Simulation summary

optB88-vdW//rev-vdW-DF2 run on N2H4 on Ru(0001) (remark: the same calculation in rev-vdW-DF2 missed its lab check on binding energies) finished: harmonic Gibbs free energy of adsorption at 10 Pa and 200 °C = -0.39 eV, harmonic Gibbs free energy of adsorption at 10 Pa and 300 °C = -0.13 eV, harmonic Gibbs free energy of adsorption at 10 Pa and 400 °C = 0.12 eV
LAK on r2SCAN geometries run on amorphous In2O3, O atom (bonded to 3 In; 2.73 Å from the defect) at an O vacancy holding two H (charge +2; as one H on metal and a hydroxyl; the missing O was bonded to 4 In; nearest metals In at 1.9 Å, In at 2.2 Å, In at 2.3 Å, In at 2.5 Å and In at 3.7 Å) (remark: such values missed their lab check; a learned potential made the glass) finished: ¹⁷O C_Q = 4.01 MHz
HSE06 hybrid DFT run on carbon substituting for silicon with added hydrogen close to the interface of SiO2 with the (0001) and (000-1) faces of 4H-SiC, 0.8 Å deep in 4H-SiC, interface 1, Si-face (0001) 4H-SiC/SiO2 (remark: one site in one model; not checked against measurements) finished: hydrogen binding energy (positive when bound, relative to the free atom) for a charge-conserving reaction at q = -1 = 3.78 eV, H binding energy Eb (free-atom reference, positive if bound, EF at the 4H-SiC CBM) = 3.61 eV
PBEsol + Boltzmann transport with a constant mean free path run on LiSn in P2/m, r2SCAN cell and atomic positions, with c > a > b (remark: not checked against measurements) finished: three-axis average of the transverse orbital MR at a field-mean free path product of 100 T nm = 3.3 %, three-axis average of the transverse orbital MR at a field-mean free path product of 1000 T nm = 59 %, longitudinal orbital MR (three-axis average, field × mean free path = 100 T nm) = 1.6 %, longitudinal orbital MR (three-axis average, field × mean free path = 1000 T nm) = 31 %